r²SCAN+rVV10 gives the wurtz-stannite Cu2MgSiS4(010)/rhombohedral RbTbSe2(0001) interface an interface separation energy of 0.19 J m-2, a minimum atom–atom distance between film and substrate of 3.38 angstrom and an interface dipole barrier of 1.18 eV.
r²SCAN+rVV10 gives P41212 Ti5Si4(001) on Fm-3m Au(100) an interface separation energy of 3.15 J m-2, a minimum atom–atom distance between film and substrate of 2.40 angstrom and a contact potential difference (CPD) of -0.78 eV.
r²SCAN+rVV10 predicts that the α-Pt2Si(112)/fcc Pd(100) interface has an interface separation energy of 3.59 J m-2, a minimum atom–atom distance between film and substrate of 2.24 angstrom and a contact potential difference (CPD) of 0.13 eV.
r²SCAN+rVV10 predicts that P-6m2 TaN(10-10) on R-3m B6P(10-11) (remark: this method failed a lab check: work of separation) has an interface separation energy of 1.70 J m-2.